Calculated properties

We ran r2SCAN+rVV10 on a Si atom (in SiH; bonded to H, and to 4 Ta of the surface) of reacted SiH4 (split into SiH (on Ta) and 3 × H (on Ta)) on Ta(110) (clean surface) (θ = 0.81 nm⁻²) (remark: other products may be lower) and found that its d(Si–H) is 1.49 Å, its shortest Si–Ta bond length to the surface is 2.53 Å, its maximum bond length r_max(Si–Ta_surf) is 3.06 Å and its height h above the top non-H atom of the adsorbate-free slab is 1.8 Å.

We ran PBEsol on HSE06 geometries on the Ta-Y pair (Ta(Hf)–Y(Hf)) in hafnium(IV) oxide (Pca2_1, no. 29) (charge -1, spin 1/2, about C1 symmetry, nucleus: Y with 7 O at 2.19 to 2.35 Å, part of the defect, 3.7 Å from the atom with the most spin) (remark: hardly checked against measurements for such a metal; the electron may be partly the host's own; the isotropic part lacks core polarization) and found that its ⁸⁹Y isotropic hyperfine coupling constant is -0.28 MHz and its anisotropic ⁸⁹Y hyperfine parameter b (A∥ = a + 2b) is -0.09 MHz.

We ran ωB97X-D3(BJ) on the transition state for the oxidative addition reaction Ni(CO)3 + PH3 → NiH(PH2)(CO)3 in the gas phase (singlet PES, step 2/2) and found that its absolute frequency of the imaginary mode is 507 1/cm, its internuclear distance R(C–P) of the additional bond between the two reactant fragments is 3.03 Å, its C-P MBO (additional reactant–reactant bond) is 0.12, its internuclear distance R(C–H) of the additional bond between the two reactant fragments is 2.02 Å, its C-H MBO (additional reactant–reactant bond) is 0.12 and its net charge of the first reactant fragment from Hirshfeld population analysis is 0.20 e.

We ran DFT-r2SCAN on an O atom (bonded to 2 In and 1 Ga; 2.65 Å from the defect) at interstitial H (charge +1; as a hydroxyl; nearest metals Ga at 2.3 Å, In at 2.5 Å, In at 2.5 Å, Ga at 2.6 Å and Ga at 2.8 Å) in a-InGaZnO (In:Ga:Zn = 1:4:1) (remark: such values missed their lab check; a learned potential made the glass) and found that its ¹⁷O quadrupole coupling constant (C_Q) is 4.75 MHz and its quadrupolar asymmetry is 0.36.

We ran RPBE on rescaled r2SCAN geometries on a single Cl atom inserted into amorphous Mo2C (in one cell, at the highest saddle of the easiest endless path, with nearby atoms Mo 2.22, Mo 2.29, Mo 2.29, Mo 2.48, Mo 2.62 Å away, without zero-point energy) (remark: not checked against measurements; a site's energy may be too low, if the glass itself settled; a most stable site has a host atom moved to another place, and a lower one may have been missed; an unconverged hop may be higher; for H in metallic glasses such barriers are mostly above the measured ones; a learned potential made the glass) and found that its diffusion activation energy is 4.07 eV.

We ran DFT-HSE06 on interstitial K (K(i)) in ordered Mg0.125Zn0.875Se (F-43m, no. 216) (chemically ordered alloy) (remark: a lower state may be missing; this method missed its lab check) and found that its highest stable charge state is 1 e and its lowest stable charge state q is 0.00 e.

We ran LAK on r2SCAN geometries on an H atom (neighbours Ga at 1.52 Å (which has 3 O), In at 2.30 Å (6 O); nearest O at 2.19 and 2.60 Å) at interstitial H (charge -1; as H on metal; nearest metals Ga at 1.5 Å, In at 2.3 Å, Ga at 2.3 Å, Ga at 3.5 Å and Ga at 3.5 Å) in amorphous In-Ga-O with In:Ga = 1:5 (remark: such values missed their lab check, which had only other elements; a learned potential made the glass; usually not the lowest form at this charge; includes a lasting rearrangement of the glass) and found that its NQCC C_Q for ²H is 0.088 MHz and its quadrupolar asymmetry is 0.23.

When the N-Li pair (N(O)–Li(i)) in alpha-quartz silicon(IV) oxide (P3_221, no. 154) (charge +1, spin 1/2, about C1 symmetry, nucleus: Si with 3 O at 1.59 to 1.64 Å, 1 N at 1.72 Å and 1 Li at 2.58 Å, 1.72 Å from the atom with the most spin) is calculated with DFT-HSE06 (remark: the isotropic part lacks core polarization), the ²⁹Si principal hyperfine coupling constant (smallest in magnitude) is 34.3 MHz, the ²⁹Si principal hyperfine coupling constant (intermediate in magnitude) is 35.6 MHz and the ²⁹Si A-tensor eigenvalue of greatest magnitude is 36.8 MHz.

We ran DFT-r2SCAN on a Zn atom (neighbours O at 1.82, 1.90 and 1.93 Å; nearest metal In at 3.02 Å; 2.03 Å from the defect) at an O vacancy (charge +2; the missing O was bonded to 1 In and 2 Zn; nearest metals Zn at 2.0 Å, In at 2.1 Å, Zn at 2.4 Å, Zn at 3.4 Å and Zn at 3.4 Å) in amorphous In-Zn-O with In:Zn = 1:1 (remark: such values missed their lab check; a learned potential made the glass; includes a lasting rearrangement of the glass) and found that its ⁶⁷Zn NQCC (C_Q) is 55.2 MHz and its quadrupolar asymmetry is 0.49.

When an In atom (bonded to 5 O; 3.36 Å from the defect) at an O vacancy (charge 0; the missing O was bonded to 3 Ga; nearest metals Ga at 1.5 Å, Ga at 1.6 Å, Ga at 2.4 Å, In at 3.4 Å and Ga at 3.4 Å) in amorphous In-Ga-O with In:Ga = 1:1 is calculated with DFT-r2SCAN (remark: such values missed their lab check, which had only other elements; a learned potential made the glass), the C_Q(¹¹⁵In) is 267 MHz and the quadrupolar asymmetry is 0.50.

When SiH2Cl2* dissociation to SiH2Cl* + Cl* on the Ni/Si termination of NiSi(111), EtCp-precovered at 1.9 nm⁻² (1.54 nm² surface supercell) is calculated with harmonic transition-state theory on rev-vdW-DF2 (remark: this method missed its lab check on clean surfaces' barriers; an adsorbed state may be short-lived; only an estimate, as no saddle converged), the log10(k1/s⁻¹), forward step, T = 200 °C is 11.7, the log10(k1/s⁻¹), forward step, T = 300 °C is 11.6 and the log10(k1/s⁻¹), forward step, T = 400 °C is 11.6.

We ran PBEsol on r2SCAN geometries on Zr diffusion by exchange with a vacancy in molybdenum monophosphide (P-6m2, no. 187) (substituting for Mo, as a complex with a vacant Mo site) (remark: the same calculation in r2SCAN missed its lab check; a structure wasn't relaxed in its final electronic state) and found that its Ea for diffusion at constant cv is 4.11 eV.